Simulation summary

According to PBEsol, a (110) film of PtAl2 (about 8 Å thick, with Ga for the outermost Al) has a mean distance to the nearest neighbour of 2.503 Å, a height between the outermost atoms of 6.113 Å and a distance from a replaced site to the nearest atom of the rest of the film of 2.507 Å.